Calculations on a near-interface O vacancy with 2 N substituting for 2 adjacent O in model 2 of a-SiO2 on a-InGaZnO4 (depth in a-InGaZnO4 = 2.3 Å, relative to interface 1) with DFT-HSE06 (remark: one site in one model; its depth differs with its charge) yield a total spin magnetization in charge state +2 of 0.00 Bohr magnetons.